transition-state theory on rev-vdW-DF2//r2SCAN+rVV10 run on bare cubic TaN(100), distorted, pentakis(dimethylamido)tantalum adsorbed, 1.54 nm² cell (remark: not checked against measurements; its electronic state is in doubt; the adsorbed molecule has a nearly broken bond; the ideal slab's distortion is peculiar to this cell) finished: k_B T² d ln k_des/dT for molecular desorption at 250 °C = 2.04 eV, log10(k_des/s⁻¹) for molecular desorption at 150 °C = -2.1, log10(k_des/s⁻¹) for molecular desorption at 250 °C = 2.6, log10(k_des/s⁻¹) for molecular desorption at 350 °C = 5.7, log10(k_des/s⁻¹) for molecular desorption at 450 °C = 8.0
transition-state theory on ωB97M-V//r2SCAN+rVV10 run on methylated amorphous SiO2 (a model of SiOCH), with 2.8 Si-CH3 and 1.4 OH per nm², reaction O-H* + Ru(EtCp)(dmpd) → O-Ru(dmpd)* + EtCpH (Ru(EtCp)(dmpd) = (2,4-dimethylpentadienyl)(ethylcyclopentadienyl)ruthenium), 1.45 nm² cell, gas at 10 Pa (remark: r2SCAN+rVV10 missed its lab check on sticking probabilities; one patch of a glass that a learned potential made; the slab may have a lower form) finished: common logarithm of the forward reaction rate coefficient (per second, from the adsorbed state) at 250 °C = -7.8
transition-state theory on rev-vdW-DF2//r2SCAN+rVV10 run on bare TiN(100) surface, reaction C5H9O2* → C5H9O* + O* at a full inhibitor layer of pivalic acid (bound by tBuCOOH → C5H9O2* + ½ H2; 3.9 per nm²), 1.78 nm² supercell (remark: r2SCAN+rVV10 missed its lab check on layers' densities and losses; the products may lie far above their lowest places; with estimated vibrations) finished: log k_b (base 10, backward reaction, s⁻¹) at 250 °C = 12.1
rev-vdW-DF2//r2SCAN+rVV10 run on bare Ru(0001), tris(tert-butoxy)(hydroxy)silane adsorbed on a full inhibitor layer of butanethiol (bound by BuSH → C4H9S* + ½ H2; 5.7 per nm²), less one molecule per cell,, 1.57 nm² cell (remark: not checked against measurements) finished: E_ads of the molecule (negative = bound) = -0.66 eV